## zinc-blende GeSi (F-43m), Ag on Si's site
r2SCAN with HSE06 band edges results
remark: a charge may not be stable
lowest stable charge state q: -2 e

## zinc-blende InP (F-43m), interstitial F, charge -1, no free-carrier scattering, 1e20 defects/cm³
HSE06 (partly with r2SCAN force constants) + T-matrix and Boltzmann transport results
remark: the same calculation in r2SCAN missed its lab check on dopants that give free carriers; the defect's scattering is probably a little low
lattice thermal conductivity (LTC) at T = 200 K: 55.0 W m⁻¹ K⁻¹
lattice thermal conductivity (LTC) at T = 400 K: 30.2 W m⁻¹ K⁻¹
lattice thermal conductivity (LTC) at T = 600 K: 20.3 W m⁻¹ K⁻¹

## gaseous AlMe2(NSi2H6), name: (disilylamido)dimethylaluminium
r2SCAN-D4//ωB97X-D3(BJ) results
remark: this method's mean absolute error is over its lab check's limit
IE_v: 9.05 eV

## otherwise H-terminated Ge(110), band of the Ge-H stretch of GeH bonded to three Ge (2 modes per cell) at the reacting site after the step GeH4(g) → GeH3* + H* (at two bonded surface atoms (bare Ge and bare Ge)), cell covering 1.4 square nanometres
r2SCAN+rVV10 results
remark: the product may have lower forms
intensity-weighted mean harmonic frequency: 2043 cm⁻¹
anharmonicity-corrected wavenumber (Morse model): 1962 cm⁻¹
harmonic frequency with H replaced by D: 1454 cm⁻¹

## precomplex for the vapor-phase addition of MoOF4 to cyclic OSiH2OSiH2 forming MoO(OSiH2OSiH2F)F3, singlet; second reactant: a molecular model of a siloxane ring of two Si; surface modeled: silica
PBE0-D3(BJ)//ωB97X-D3(BJ) results
remark: not checked against measurements
enthalpy relative to the separated reactants at 298 K: -71.2 kJ mol⁻¹

## isolated system of one neutral cobalt atom and one neutral tungsten atom, most stable electronic state found within the spin-unrestricted approach
scalar-relativistic ωB97M-V results
remark: unlike r2SCAN's
net number of unpaired spins at a separation of 0.45 Å: 1
net number of unpaired spins at a separation of 0.7 Å: 3

## otherwise H-covered Si(110), band of the umbrella of GeH3 bonded to Si (one mode per cell) at the reacting site before the step GeH3* → GeH* + H2(g) (at two bonded surface atoms (Si-GeH3 and Si-H)), 1.3 nm² cell
rev-vdW-DF2 results
remark: not checked against measurements
IR intensity per cell from the dynamic dipole normal to the surface: 76 km/mol

## amorphous SiO2 surface bearing 4.1 OH groups per nm², TaCl5 adsorbed on a full inhibitor layer of (dimethylamino)trimethylsilane (bound by SiMe3(NMe2) + H* → SiC3H9* + C2H7N; 2.8 per nm²), less one molecule per cell,, cell footprint 1.45 nm²
rev-vdW-DF2//r2SCAN+rVV10 results
remark: not checked against measurements; one patch of a glass that a learned potential made; the slab has a lower form
molecular ΔE_ads (negative for binding): -0.63 eV

## ordered Hf0.5Zr0.5O2 (Pc), vacancy–vacancy complex (V_O–V_Zr), polar orthorhombic phase, Hf and Zr in alternate (001) planes, charge -1, spin 1/2, on the O site with 1 Hf and 2 Zr at a mean 2.11 Å, about C1 symmetry, nucleus: Zr with 8 O at 2.04 to 2.73 Å, 2.73 Å from the atom with the most spin
hybrid DFT (HSE06) results
remark: this charge is never the stable one; the isotropic part is numerically unsure by about 3 MHz; the isotropic part lacks core polarization
smallest-magnitude principal value of the ⁹¹Zr hyperfine tensor: 4.23 MHz
A(⁹¹Zr) principal value (middle in magnitude): 4.75 MHz
A(⁹¹Zr) principal value (largest in magnitude): 5.28 MHz

## a-InGaZnO (In:Ga:Zn = 1:3:6), H atom (of a hydroxyl; nearest O at 0.970 and 2.25 Å; its O has Zn at 1.97 Å (which has 4 O), In at 2.14 Å (5 O)) at interstitial H (charge +1; as a hydroxyl; nearest metals Zn at 2.5 Å, Zn at 2.5 Å, In at 2.7 Å, Ga at 2.9 Å and Zn at 3.0 Å)
LAK on r2SCAN geometries results
remark: such values missed their lab check, which had only other elements; a learned potential made the glass; the structure isn't a minimum in HSE06
²H NMR quadrupolar coupling parameter C_Q: 0.287 MHz
EFG tensor asymmetry: 0.09

## rutile SnO2 (P42/mnm), C on O's site, charge -1, spin 1/2, about C2v symmetry, nucleus: O with 3 Sn at 1.99 to 2.12 Å, 2.72 Å from the atom with the most spin
hybrid DFT (HSE06) results
p-orbital spin population in the atom's PAW sphere: 0.001 electrons

## near-interfacial oxygen vacancy in the Al2O3/GaN(0001) system, 0.8 Å into the amorphous Al2O3 from interface 1, the Ga face, (0001), of GaN against Al2O3, total charge +1, reaction: H in the O vacancy → the vacancy + H on a nearby anion
HISS + transition-state theory with a kT/h prefactor results
remark: one path at one site in one model; the products have a lower arrangement; not checked against measurements
common logarithm of the zero-point-corrected back-reaction rate in s⁻¹ at 125 °C: 4.8
common logarithm of the zero-point-corrected back-reaction rate in s⁻¹ at 400 °C: 8.4

## amorphous InGaZnO4 of low density (5.53 g/cm³), O atom (neighbours Ga at 1.88 Å (which has 4 O), Zn at 1.96 Å (4 O), In at 2.40 Å (6 O), In at 2.41 Å (6 O)), defect-free, quenched sample 3, 1 eV broadening, energy scale calibrated to ZnO's measured peak
r2SCAN with a full core hole results
remark: such values missed their lab check; a learned potential made the glass
photon energy at which the O K-edge absorption cross section first reaches 0.25 Mb: 531.87 eV
O K-edge XAS centroid (528–548 eV): 538.34 eV
energy of the 1st of 2 peaks in the oxygen K-edge X-ray absorption spectrum: 533.5 eV
hν at the 2nd of 2 O K-edge absorption maxima: 537.2 eV

## gas-phase dissociative electron attachment e⁻ + Mo(PMe3) → Mo⁻ + PMe3
ωB97M-V//ωB97X-D3(BJ) results
remark: not checked against measurements; a ground state's spin is unsure
thermochemical threshold at 0 K: -0.23 eV

## [SnCl2(OH)2]²⁻ dianion in the aqueous phase, singlet seesaw complex
B3LYP-D4/C-PCM with no outer waters results
distance from the most positive H to its bonded O atom: 0.972 Å
ZPE correction: 67.2 kJ mol⁻¹
CN of Sn: 4

## a-InGaZnO (In:Ga:Zn = 2:2:1), O atom (bonded to 2 In and 1 Ga; to 2 In and 2 Ga without the defect; 3.89 Å from the defect) at interstitial H (charge +1; as a hydroxyl; nearest metals Zn at 2.4 Å, In at 2.6 Å, In at 2.7 Å, Zn at 2.8 Å and Ga at 2.9 Å)
HSE06 on r2SCAN geometries results
remark: such values missed their lab check; a learned potential made the glass
¹⁷O C_Q: 3.78 MHz

## HfO2 with the antipolar Pbca structure, εxx = εyy = +2% referred to the polar phase's (101) plane, this phase's own lowest-energy orientation
r2SCAN+rVV10 results
remark: not checked against measurements
ΔE vs. polar Pca21 film: -11.9 meV per formula unit

## purple gold (Fm-3m), Al self-interstitial (Al_i)
PBEsol + transition-state theory with r2SCAN vibrations results
remark: the same calculation in r2SCAN missed its lab check on diffusion in compounds
lg D of the migrating defect, D in cm² s⁻¹, 300 °C: -10.5

## amorphous Si3N4 with 4.3 NH2 and 4.3 NH per 100 Å² of surface, reaction [CH3O3S]* + MoO2Cl2 → Cl* + [CH3O3S]MoO2Cl at a full inhibitor layer of methanesulfonic acid (bound by MeSO3H + NH2* → CH3SO3* + NH3; 3.4 per nm²), cell footprint 1.16 nm²
optB88-vdW//r2SCAN+rVV10 results
remark: not checked against measurements; from a constrained structure, not a true saddle; its edge-sharing tetrahedra may be unusually reactive; one patch of a glass that a learned potential made; the slab has a lower form
ΔE‡ relative to the separated reactants: 1.60 eV
activation energy Ea referenced to the adsorbed state: 2.41 eV

## Ba-substituted polar orthorhombic Hf0.5Zr0.5O2 with Ba on 3.12% of cation sites and 1.56% of the O sites vacant to compensate it, (001) film, 0% biaxial strain, one Zr16Hf15BaO63 SQS
DFT (r2SCAN) results
remark: not checked against measurements
a lattice parameter: 5.288 Å
lattice parameter b: 5.054 Å
c lattice parameter: 5.106 Å

## a (001) superlattice of rutile TiO2 and SiO2, 5 and 1 cation planes in turn, stress-free, space group C2/m
r2SCAN+rVV10 results
remark: not checked against measurements
average length of the bonds to titanium: 1.945 Å
minimum bond length around Ti: 1.883 Å
Ti effective coordination number: 5.8
maximum displacement d_max of Ti from its ideal site: 0.14 Å
average length of the bonds to silicon: 1.801 Å
minimum bond length around Si: 1.774 Å

## clean Ru(0001), reaction RuO4 → RuO3* + O* at a full inhibitor layer of 3-hexyne (bound by hexyne → C6H9* + ½ H2; 3.2 per nm²), less one molecule per cell,, cell footprint 1.57 nm²
r2SCAN+rVV10 results
remark: not checked against measurements; from a constrained structure, not a true saddle
ΔE‡ relative to the separated reactants: -3.90 eV
activation energy Ea referenced to the adsorbed state: 0.12 eV
ΔE‡ shift of the TS level by the inhibitor (inhibited − uninhibited, best site on each): 1.36 eV

## the reaction SiF3CH3* → SiF2CH3* + F* on Ni/Si-terminated NiSi(111)
RPBE//rev-vdW-DF2 results
remark: not checked against measurements
reaction energy with each species adsorbed separately: -0.70 eV

## the gas-phase reaction ZrCl2(NMe2)2 → ZrCl(NMe2)2 + Cl
r2SCAN-D4//PBE0-D3(BJ) results
remark: not checked against measurements
bond dissociation enthalpy at 298 K: 505.3 kJ mol⁻¹